DFT results

DFT (PBE) run on CuZr2 in No. 12 finished: average DOS within approximately ±0.4 eV of the Fermi level = 1.005 states/eV per atom
r2SCAN meta-GGA run on Hf2CSi in Imm2, O substituting for C, 1 in 8 finished: average DOS within approximately ±0.4 eV of the Fermi level = 0.548 states/eV per atom
DFT-LDA run on TiMo in No. 65, neutral V(Ti) center, supercell of 32 atoms finished: average DOS within approximately ±0.4 eV of the Fermi level = 1.043 states/eV per atom
optB88-vdW run on Hf2S2TeSe in No. 156, neutral Se(Te) center (site 1 of 2), supercell of 36 atoms (remark: doubtful) finished: average DOS within approximately ±0.4 eV of the Fermi level = 0.122 states/eV per atom
DFT (PBEsol) run on SnGe in No. 186, Ga(Sn) center, 1/18 substitution finished: average DOS within approximately ±0.4 eV of the Fermi level = 0.113 states/eV per atom
DFT (PBEsol) run on TaNbC2 in No. 187, +1.5% biaxial strain in the (0001) plane finished: average DOS within approximately ±0.4 eV of the Fermi level = 0.773 states/eV per atom
DFT (PBE) run on Sc2AlRu in No. 123 finished: average DOS within approximately ±0.4 eV of the Fermi level = 0.503 states/eV per atom, Hill-averaged shear modulus GH = 59.50 GPa, VRH Young's modulus = 151.2 GPa, Voigt-Reuss-Hill Poisson ratio ν_VRH = 0.271, polycrystalline longitudinal elastic wave velocity vl = 6.107 km s⁻¹, S-wave velocity of the polycrystalline material = 3.425 km s⁻¹
TPSS run on V3Al3Bi2Sb in No. 5 finished: average DOS within approximately ±0.4 eV of the Fermi level = 0.544 states/eV per atom, spin polarisation near the Fermi level = 9.58 %, largest on-site spin moment = 0.824 Bohr magnetons